Computed values

LiO₂Ta (P6₃/mmc), electron transport by r2SCAN + spin-orbit coupling => absolute Seebeck coefficient S(T = 900 K) at doping level N = 1e+18 cm⁻³ -790 uV/K, absolute Seebeck coefficient S(T = 900 K) at doping level N = 1e+19 cm⁻³ -592 uV/K, absolute Seebeck coefficient S(T = 900 K) at doping level N = 1e+20 cm⁻³ -394 uV/K, absolute Seebeck coefficient S(T = 900 K) at doping level N = 1e+21 cm⁻³ -202 uV/K
LaRh₂Si₂ (I4/mmm) by DFT (r2SCAN) => phonon contribution to the Helmholtz free energy (T = 50 K) 39 meV/atom, phonon contribution to the Helmholtz free energy (T = 100 K) 36 meV/atom, phonon contribution to the Helmholtz free energy (T = 200 K) 21 meV/atom, phonon contribution to the Helmholtz free energy (T = 298 K) -4 meV/atom, phonon contribution to the Helmholtz free energy (T = 600 K) -122 meV/atom, phonon contribution to the Helmholtz free energy (T = 1000 K) -338 meV/atom